First-principles data

We ran r2SCAN+rVV10 on the reaction Si-O + HF → Si-F + H-O of one molecule with one Si-O bond in amorphous Al2SiO5 (at one 1.63 Å bond picked as typical, with the attacked Si bonded to 4 O, and the leaving O to 2 Si at an angle of 170° to the bond) (remark: this method missed its lab check on reaction energies; a learned potential made the glass; other bonds change too; the search is unsure in glasses with a metal) and found that its reaction energy relative to the gas-phase molecule and the pristine glass (negative = exothermic) is -0.13 eV.
When the gas-phase dissociative ionization e⁻ + LaCl2(SMe) → LaCl(SMe) + Cl⁺ + 2 e⁻ is calculated with PBE0-D3(BJ)//ωB97X-D3(BJ) (remark: not checked against measurements), the 0 K thermochemical threshold energy is 18.24 eV.
We ran RPBE ΔSCF on r2SCAN+rVV10 geometries on a Si atom (in CH3Cl2Si; bonded to C and 2 Cl, and to Ir of the surface) of reacted SiMeCl3 (split into CH3Cl2Si (on Ir) and Cl (on Ir)) on bare Ir(111) (coverage 0.98 per nm²) (remark: not checked against measurements; other products may be lower) and found that its core-level Si 2p3/2 binding-energy shift (relative to Si bonded to C and 3 Cl in gaseous SiMeCl3, after adding the adsorbate-free surface's work function) is -2.89 eV.
We ran ωB97M-V//ωB97X-D3(BJ) on the gas-phase dissociation SnMe(NMe2)3 → SnMe(NMe2)2 + NMe2 (remark: not checked against measurements) and found that its dissociation energy at 0 K is 2.55 eV.
We ran r2SCAN+rVV10 on one CO molecule on free-standing pristine hexagonal bilayer SiO2 (in its well within the opening) and found that its center-of-mass height h_COM measured from the sheet midplane is 0.31 angstrom, its acute angle between the line from the molecule's O to its C and the sheet's normal is 1 degrees, its molecular Bader charge is -0.03 e, its shortest distance from the molecule's O to the sheet's O is 2.96 Å, its minimum O(molecule)–Si(membrane) separation is 3.15 angstrom and its O-C bond length in the molecule is 1.137 Å.
When H-decorated C_Si near the (001) Si–SiO₂ interface (3.8 Å into the Si from interface 1) is calculated with HISS (remark: one site in one model; one charge is only metastable; the same calculation in HSE06 missed its lab check), the ε(+1/0) − E_VBM, Si is -0.04 eV.
When zinc-blende SiC (3C, F-43m) with 6.25% Bi substitution on the Si sublattice (3.0×10²¹ dopants/cm³) (periodic array of neutral dopants, at the undoped r2SCAN lattice, no spin-orbit coupling) is calculated with LAK on r2SCAN geometries (remark: not checked against measurements), the Fermi level relative to the conduction band minimum in the rigid-band model of the undoped host with the same number of electrons is 0.940 eV and the g(EF) of the undoped host in the rigid-band model at equal electron concentration is 5.6e+21 per eV per cm³.
We ran r2SCAN+rVV10//rev-vdW-DF2 on dissociation of adsorbed SiIOCH(CH₃)₂ into SiOCH(CH₃)₂* and I* on Si-terminated C54 TiSi₂(111) (remark: the same calculation in rev-vdW-DF2 missed its lab check; no saddle, as the path falls straight to the products) and found that its ΔE_max of the proposed path vs. adsorbed reactant is 0.45 eV.
We ran transition-state theory on r2SCAN+rVV10 on one N2 molecule in BPSG with an atomic ratio B:P:Si = 3:2:14 (modeled as Si₂₈B₆P₄O₇₅) (at one cell's bottleneck, in a ring of 4 Si, 1 B, 2 P and 7 O atoms, centred 1.9 Å from the nearest atom of the undisturbed glass, closest contact N to O 2.45 Å) (remark: not checked against measurements; the glass is a bond-switching model; uncertain by an order of magnitude or more; a real film may be far more permeable) and found that its decimal logarithm of the permeability P (mol m⁻¹ s⁻¹ Pa⁻¹) of that simulation cell in the dilute-gas limit at 25 °C is -40.3, its decimal logarithm of the permeability P (mol m⁻¹ s⁻¹ Pa⁻¹) of that simulation cell in the dilute-gas limit at 200 °C is -31.1, its decimal logarithm of the permeability P (mol m⁻¹ s⁻¹ Pa⁻¹) of that simulation cell in the dilute-gas limit at 400 °C is -26.5 and its decimal logarithm of the permeability P (mol m⁻¹ s⁻¹ Pa⁻¹) of that simulation cell in the dilute-gas limit at 900 °C is -21.6.
When the gas-phase dissociation ZnMe2(thf) → ZnMe2 + THF (thf: tetrahydrofuran) is calculated with B2GP-PLYP-D3(BJ)//ωB97X-D3(BJ) (remark: not checked against measurements), the dissociation energy at 0 K is 0.29 eV.
We ran PBE0-D3(BJ)//ωB97X-D3(BJ) on the Cl⁻ + TiOCl⁺ ion-pair channel of gas-phase TiOCl₂ under electron impact (remark: not checked against measurements) and found that its 0 K thermochemical threshold energy is 9.05 eV.
When an O atom (bonded to 1 In, 1 Ga and 2 Zn; 2.82 Å from the defect) at an O vacancy (charge +2; the missing O was bonded to 2 In and 1 Zn; nearest metals In at 2.3 Å, In at 2.4 Å, Zn at 2.8 Å, In at 2.8 Å and In at 3.1 Å) in a-In–Ga–Zn–O with cation ratio In:Ga:Zn = 2:1:2 is calculated with LAK on r2SCAN geometries (remark: such values missed their lab check; a learned potential made the glass), the ¹⁷O NMR quadrupolar coupling parameter C_Q is 2.32 MHz.
When the reaction O-Hf(NEtMe)3* → O-Hf(NEtMe)(NMeCHMe)* + HNEtMe (hydrogen transfer between ligands; following O-H* + Hf(NEtMe)4 → O-Hf(NEtMe)3* + HNEtMe; the grafted Hf is bonded to two O of the surface) on hydroxylated m-HfO₂(1̄11) with 2.3 terminal and 2.3 bridging OH groups per nm² (1.31 nm² cell) is calculated with transition-state theory on HSE06-D3(BJ)//r2SCAN+rVV10 (remark: not checked against measurements; the products lie above the transition state), the lg(k/s⁻¹), path start → TS, at 100 °C is -6.5, the lg(k/s⁻¹), path start → TS, at 200 °C is -2.4, the lg(k/s⁻¹), path start → TS, at 300 °C is 0.3 and the lg(k/s⁻¹), path start → TS, at 400 °C is 2.2.
We ran RPBE//r2SCAN+rVV10 on the reaction AsH2C(CH3)3(g) → AsHC(CH3)3* + H* (dissociative adsorption; AsHC(CH3)3 goes to the In atom and H to the P atom) at the two atoms of one dimer (bare In and bare P) on clean InP(001)-(2×4) in the mixed-dimer model (2.77 nm² cell) (remark: r2SCAN+rVV10 missed its lab check on barriers) and found that its activation energy with respect to the adsorbed reactant is 0.54 eV, its transition-state energy relative to the separated reactants is 0.59 eV, its reverse reaction barrier is 1.07 eV and its energetic span of the reaction path (largest rise from any state to a later one) is 0.59 eV.
When MoO2Cl2 adsorbed on a full inhibitor layer of diethyl sulfide (bound by Et2S → C2H5S* + C2H5*; 2.2 per nm²) on clean TiN(100) (1.78 nm² cell, gas at 10 Pa) is calculated with transition-state theory on rev-vdW-DF2//r2SCAN+rVV10 (remark: not checked against measurements; with estimated vibrations), the log10 of the equilibrium site occupancy (fraction of sites) by the intact molecule at 400 °C, neglecting reactions is 0.0.
When the gas-phase dissociative ionization e⁻ + AlF3(SMe2) → AlF3⁺ + Me2S + 2 e⁻ is calculated with PBE0-D3(BJ)//ωB97X-D3(BJ) (remark: not checked against measurements), the 0 K thermochemical threshold energy is 15.31 eV.